Simulation summary

Within r2SCAN, cubic AlCr5Se8 [F-43m] is found to have a mean on-site force constant Φii of Al of 138 N/m, a mean on-site force constant Φii of Cr of 148 N/m and a mean on-site force constant Φii of Se of 129 N/m.

cubic Ba2LaFeO6 [Fm-3m] was studied in r2SCAN+U, where its mean on-site force constant Φii of Ba equals 78 N/m, its mean on-site force constant Φii of La equals 235 N/m, its mean on-site force constant Φii of Fe equals 424 N/m and its mean on-site force constant Φii of O equals 139 N/m.